Calculated properties

compound & case & functional & remark & E$_{bind}$ (> 0 if bound) relative to interstitial F 5.2 Å into amorphous HfO$_2$, E$_F$ at CBM (a-HfO$_2$) [eV] \\
\hline
near-interfacial V_O defect with one F atom added, a-HfO$_2$ on a-Al$_2$O$_3$ & a-HfO$_2$ side of interface 1, d = 1.9 Å & r2SCAN meta-GGA & one site in one model; not checked against measurements & -0.86 \\